Calculated properties

[transition-state theory on ωB97M-V//r²SCAN+rVV10] Si(100)(2×1)-H, one H atop each dimer atom, etch step Br2(g) → Br (on its neighbour Si) + Br (on the site's own Si), with the surface's Si-Si parted (the first reaction of Br2 near the Si-Si back bond of (*Si)2(*SiH)SiH), 1.18 nm² cell (remark: r2SCAN+rVV10 missed its lab check on barriers; another bond may react more easily): base-10 logarithm of the forward rate per unoccupied site in s⁻¹, from the gas at 1 Torr, 25 °C = -8.2, base-10 logarithm of the forward rate per unoccupied site in s⁻¹, from the gas at 1 Torr, 250 °C = -3.7, base-10 logarithm of the forward rate per unoccupied site in s⁻¹, from the gas at 1 Torr, 600 °C = -1.1, log10(k/s⁻¹) from the adsorbed state at 25 °C = -1.0, log10(k/s⁻¹) from the adsorbed state at 250 °C = 4.8